crystal	case	theory	remark	result
(110) superlattice composed of the perovskites SrTiO$_{3}$ and BaTiO$_{3}$	1 and 1 cation planes in turn, stress-free, space group Pm, pseudocubic axes a ≤ b	GGA-PBEsol	the same calculation in r2SCAN+rVV10 missed its lab check; the cell is polar, so this may be a frozen ferroelectric's response; omits the quantum motion that keeps real SrTiO3 non-polar	a-axis soft-mode frequency 94 cm^-1; soft-mode frequency ω$_{s}$ in the b direction 94 cm^-1; soft-mode frequency (E ∥ c) 84 cm^-1; soft-mode fraction of the ionic dielectric constant along a 0.17; relative weight of the soft mode in the phonon part of the permittivity (E ∥ b) 0.17; fractional soft-mode contribution to ε$_{ion}$ along c 0.65
the gas-phase dissociative ionization e⁻ + GaMe2(SH) → GaMe2 + SH⁺ + 2 e⁻	-	CCSD(T)//ωB97X-D3(BJ)	not checked against measurements	thermochemical threshold at 0 K 14.20 eV